Calculated properties

crystal; space group; system; functional; result
HgBiO2 (mercury bismuth oxide); P63/mmc, no. 194; -; WC; electronic density of states near the Fermi level (within about 0.2 eV) 0.583 states/eV per atom
CdHgZnSe3; Imm2; -0.75% uniaxial strain along [100]; PBE; mean atomic volume 28 A^3/atom
CuInC2O6; R-3, no. 148; -; PBE; "cell parameter a 4.856 Å; cell parameter along the c axis 16.07 Å; mass density 4.528 g/cc; avg. NN distance rNN 1.490 Å"
Pu2C3-type Y2C3; -; (001)-plane biaxial strain: +2.25%, cell clamped out of plane; LDA; electronic density of states near the Fermi level (within about 0.4 eV) 0.359 states/eV per atom